gaseous InMe3, name: trimethylindium (TMIn)
functional: ωB97X-D3(BJ)
Hirshfeld charge on the In atom: 0.60 e
Hirshfeld charge on each methyl ligand: -0.20 e

gaseous In(vinyl)2⁻, singlet, anion of: divinylindium
functional: ωB97X-D3(BJ)
Hirshfeld charge on the In atom: -0.07 e
Hirshfeld charge on each vinyl ligand: -0.46 e

gaseous InMe2(NMe2)⁺, doublet, cation of: (dimethylamido)dimethylindium
functional: ωB97X-D3(BJ)
Hirshfeld charge on the In atom: 0.75 e
Hirshfeld charge on each methyl ligand: -0.06 e
Hirshfeld charge on the dimethylamido ligand: 0.37 e
Hirshfeld spin population on the In atom: 0.03
Hirshfeld spin population on each methyl ligand: 0
Hirshfeld spin population on the dimethylamido ligand: 0.98

gaseous InMe(NH3)⁺, doublet, cation of: ammine(methyl)indium
functional: ωB97X-D3(BJ)
Hirshfeld charge on the In atom: 0.67 e
Hirshfeld charge on the methyl ligand: 0.02 e
Hirshfeld charge on the ammine ligand: 0.31 e
Hirshfeld spin population on the In atom: 0.60
Hirshfeld spin population on the methyl ligand: 0.35
Hirshfeld spin population on the ammine ligand: 0.05

gaseous InH(NEtMe)⁺, singlet, cation of: (ethylmethylamido)hydridoindium
functional: ωB97X-D3(BJ)
Hirshfeld charge on the In atom: 0.87 e
Hirshfeld charge on the lone H on the central In: -0.02 e
Hirshfeld charge on the ethylmethylamido ligand: 0.15 e

gaseous InMe(SiH3)⁺, singlet, cation of: methyl(silyl)indium
functional: ωB97X-D3(BJ)
Hirshfeld charge on the In atom: 0.81 e
Hirshfeld charge on the methyl ligand: -0.01 e
Hirshfeld charge on the silyl ligand: 0.20 e

gaseous In(allyl)2, name: bis(allyl)indium
functional: ωB97X-D3(BJ)
Hirshfeld charge on the In atom: 0.35 e
Hirshfeld charge on each allyl ligand: -0.18 e
Hirshfeld spin population on the In atom: 0.59
Hirshfeld spin population on each allyl ligand: 0.20

gaseous In(MeCp), name: (methylcyclopentadienyl)indium
functional: ωB97X-D3(BJ)
Hirshfeld charge on the In atom: 0.22 e
Hirshfeld charge on the methylcyclopentadienyl ligand: -0.22 e

gaseous InCl2(NMe3), name: dichloro(trimethylamine)indium
functional: ωB97X-D3(BJ)
Hirshfeld charge on the In atom: 0.37 e
Hirshfeld charge on each Cl atom: -0.32 e
Hirshfeld charge on the trimethylamine ligand: 0.27 e
Hirshfeld spin population on the In atom: 0.69
Hirshfeld spin population on each Cl atom: 0.11
Hirshfeld spin population on the trimethylamine ligand: 0.09

gaseous InH2⁺, singlet, cation of: indium dihydride
functional: ωB97X-D3(BJ)
Hirshfeld charge on the In atom: 1.03 e
Hirshfeld charge on each H atom: -0.02 e

gaseous InCl2(AsH3), name: (arsine)dichloroindium
functional: ωB97X-D3(BJ)
Hirshfeld charge on the In atom: 0.36 e
Hirshfeld charge on each Cl atom: -0.31 e
Hirshfeld charge on the arsine ligand: 0.26 e
Hirshfeld spin population on the In atom: 0.69
Hirshfeld spin population on each Cl atom: 0.12
Hirshfeld spin population on the arsine ligand: 0.07

gaseous InClI⁺, singlet, cation of: chloroiodoindium
functional: ωB97X-D3(BJ)
Hirshfeld charge on the In atom: 0.87 e
Hirshfeld charge on the Cl atom: -0.05 e
Hirshfeld charge on the I atom: 0.18 e